A defect pair of S substituting for O and Sn substituting for Hf in monoclinic hafnium(IV) oxide (charge +2, on the O site with 3 Hf at 2.04 to 2.14 Å, atom: Hf with 6 O at 2.02 to 2.27 Å and 1 S at 2.48 Å, 2.3 Å from the defect) was studied in r2SCAN ΔSCF (remark: such values missed their lab check, which had only other elements; the frozen core may make Hf's shifts 10 to 20% too large), where its core-level Hf 4f binding-energy shift (relative to the perfect crystal) equals 0.38 eV, its initial-state part of the Hf 4f shift (relative to the perfect crystal) equals 0.54 eV and its final-state (screening) part of the Hf 4f shift (relative to the perfect crystal) equals -0.16 eV. Within r2SCAN-D4//ωB97X-D3(BJ), gaseous Cu(acac)(thf) (name: (acetylacetonato)(tetrahydrofuran)copper) (remark: not checked against measurements; the double hybrid and the other functionals disagree) is found to have a vertical ionization energy of 6.41 eV. Within ωB97M-V/SMD//B3LYP-D4 with no outer waters, the aqueous conversion of [In(C2H3N3)2(OH)(H2O)3]²⁺ (octahedral, singlet, ligand bound by 2 ring N, protonated at ring N ×2) to [In(C2H3N3)2(OH)(H2O)4]²⁺ (pentagonal bipyramidal, singlet, ligand bound by 2 ring N, protonated at ring N ×2) (balanced by liquid water; ligand, in any protonation state: 1,2,4-triazole) (remark: not checked against measurements) is found to have a standard Gibbs energy change at 25 °C of 3.6 kJ/mol. Within RPBE ΔSCF on r2SCAN+rVV10 geometries, a Cl atom (in Cl3Hf; bonded to Hf, and to 2 W of the surface) of the adsorbed product of the step HfCl4 → HfCl3* + Cl* on half-monolayer (2×1) phase of O in triply coordinated sites on W(110) (adsorption density 0.88 nm⁻²) (remark: not checked against measurements; the product may have lower forms) is found to have a core-level Cl 2p3/2 binding-energy shift (relative to Cl bonded to Hf in gaseous HfCl4, after adding the adsorbate-free surface's work function) of -2.17 eV. A defect pair of Ge substituting for Si and Ge substituting for Si in β-trisilicon tetranitride (P6$_{3}$/m, hexagonal) (charge -2, atom: Ge with 3 N at 1.95 to 2.00 Å, part of the defect) was studied in r2SCAN ΔSCF (remark: such values missed their lab check), where its core-level Ge 2p binding-energy shift (relative to Ge on Si's site at charge 0) equals -2.79 eV, its initial-state part of the Ge 2p shift (relative to Ge on Si's site at charge 0) equals -2.67 eV and its final-state (screening) part of the Ge 2p shift (relative to Ge on Si's site at charge 0) equals -0.12 eV. The reaction B(C2H5)3(g) + H* → B(C2H5)2* + C2H6(g) (exchange with a surface group; the molecule's C atom bonds to the surface group's H atom, and the rest of the molecule stays on the surface) at a surface Al atom on hydrogen-covered AlN(0001) (0.75 ML H (per top-layer atom), cell area 1.00 nm²) was studied in HSE06-D3(BJ)//r2SCAN+rVV10 (remark: not checked against measurements), where its adsorption energy before reaction (negative if bound) equals -1.18 eV, its reaction energy (from the separated reactants to the separated products) equals -0.67 eV, its reaction energy (from the separated reactants to the adsorbed products, before desorption) equals -0.87 eV and its desorption energy of the gaseous product equals 0.20 eV. Within LDA on r2SCAN+rVV10 geometries, a shorted FeCAP made of (001)-oriented Pca21 HfO$_{2}$ and (111)-oriented, nitrogen-terminated HfN electrodes (8-cation-layer film, NaCl-type HfN coherently strained to it, single domain, atomically abrupt interfaces, cubic fluorite as the polarization reference) (remark: not checked against measurements; the electrode is strained by up to 5.8%; an electrode reconstructed) is found to have an out-of-plane electric field in the film (negative if it opposes the polarization) of 1.7 MV/cm. Within PBEsol on HSE06 geometries, a substitutional In impurity in diamond (carbon) (charge 0, spin 1/2, about C3v symmetry, nucleus: C with 4 C at 1.52 to 1.54 Å, 3.66 Å from the atom with the most spin, mean of 3 alike) is found to have an isotropic ¹³C hyperfine coupling a of 5.49 MHz, an axial ¹³C hyperfine coupling b (A∥ = a + 2b) of 1.59 MHz and a net spin on the atom (in its Voronoi cell) of 0.010 electrons. the first transition state for cleavage of the Ge–O bond in the GeO$_{2}$ cluster model Ge(OH)$_{3}$-OGe(OH)$_{3}$ by OH⁻ in aqueous solution (4 further explicit waters, etchant at 1 mol/L, associative path; at this point: Ge-O forms and H transfer) was studied in B3LYP-D4/C-PCM, where its Ge-O distance (bond to the leaving group) equals 1.811 Å, its magnitude of the imaginary frequency equals 754 cm-1, its Ge-O distance (forming bond) equals 2.058 Å and its angle between the forming bond and the bond to the leaving group equals 88 degrees. A defect pair of C substituting for O and the O vacancy in monoclinic gallium sesquioxide (on O bonded to 3 Ga at 1.91 Å on average and O bonded to 4 Ga at 2.01 Å on average, magnetization 1 μB per cell at charge +1 and 0 μB per cell at charge 0, not the lowest-energy form at charge 0) was studied in HISS (remark: one charge is never the lowest (negative U); this method missed its lab check), where its transition level above valence band (+1/0) equals 4.68 eV and its transition level below conduction band (+1/0) equals 0.72 eV. Within G0W0@ωB97X-D3(BJ)//ωB97X-D3(BJ), gaseous W(CO)4(N2) (name: tetracarbonyl(dinitrogen)tungsten) (remark: not checked against measurements) is found to have a binding energy of occupied level 7 (counted from the highest, with levels of like energy grouped) of 15.8 eV, a binding energy of occupied level 8 (counted from the highest, with levels of like energy grouped) of 16.0 eV, a binding energy of occupied level 9 (counted from the highest, with levels of like energy grouped) of 16.5 eV, a binding energy of occupied level 10 (counted from the highest, with levels of like energy grouped) of 17.0 eV, a binding energy of occupied level 11 (counted from the highest, with levels of like energy grouped) of 18.2 eV and a binding energy of occupied level 12 (counted from the highest, with levels of like energy grouped) of 18.7 eV. Within r2SCAN+rVV10, the band of the Si-O stretch of OH bonded to Si (one mode per cell) at the reacting site after the step O-H* + O-MoO2Cl* → (O)2MoO2* + HCl (earlier: MoO2Cl2 binds at O-H and loses Cl as HCl) on Si(100)-(2×1), with one OH and one H on each dimer, and every OH on the same side of the row (1.2 nm² cell) (remark: the product may have lower forms) is found to have a mean length of the stretching bonds of 1.670 Å, a Cartesian force constant between the bond's two atoms (along the bond) of 23.0 eV/Å² and a share of the named motion in the band of 75 %. Within DFT-r2SCAN, the Cu-C pair (Cu on Rh's site and interstitial C) in elemental rhodium (Fm$\bar{3}$m, cubic) (4.27 Å pair in a 108-site cell, 1 host atom common to both first shells, C–Rh coordination number 6) (remark: not checked against measurements) is found to have a binding energy (positive if they attract) of 0.037 eV. Within DFT-r2SCAN, a Zn atom (bonded to 4 O; 3.00 Å from the defect) at interstitial H (charge -1; as a hydroxyl; nearest metals Zn at 2.4 Å, Ga at 2.4 Å, In at 2.6 Å, In at 2.8 Å and Zn at 3.0 Å) in amorphous InGaZnO_x (In/Ga/Zn molar ratio 2/1/3) (remark: not checked against measurements; a learned potential made the glass; metals trap two of the electrons, and in HSE06 such forms are almost never as stable as charge +1; without the cell's charged background, about 0.2 eV higher per unit of positive charge; with the core hole its sign may differ) is found to have an initial-state Zn 1s binding-energy shift (relative to its element's mean in the defect-free film) of -0.44 eV and an initial-state Zn 1s binding-energy shift (relative to the same atom without the defect) of -0.05 eV. gaseous ReCl4I was studied in ωB97M-V//ωB97X-D3(BJ), where its ground-state spin multiplicity equals 3. An O atom (bonded to 1 In and 3 Ga; to 3 Ga without the defect; 3.89 Å from the defect) at an O vacancy holding one H (charge -1; as H on metal; the missing O was bonded to 1 In and 3 Ga; nearest metals Ga at 1.7 Å, Ga at 1.9 Å, Ga at 2.2 Å, In at 2.5 Å and Ga at 3.4 Å) in amorphous In-Ga oxide (In:Ga = 1:2) was studied in DFT-r2SCAN (remark: not checked against measurements; a learned potential made the glass; it may ionize in a larger cell; metals trap two of the electrons, and in HSE06 such forms are almost never as stable as charge +1; without the cell's charged background, about 0.2 eV higher per unit of positive charge; with the core hole its sign may differ), where its initial-state O 1s binding-energy shift (relative to its element's mean in the defect-free film) equals -0.08 eV and its initial-state O 1s binding-energy shift (relative to the same atom without the defect) equals -0.22 eV.